Calculated properties

tetragonal barium gadolinium niobate (Ba2GdNbO6) (space group No. 87) was studied in r2SCAN meta-GGA, where its formation energy equals -3.35 eV/atom. monoclinic Na5VO4(SO4) (space group No. 4) was studied in r2SCAN meta-GGA, where its formation energy equals -2.14 eV/atom.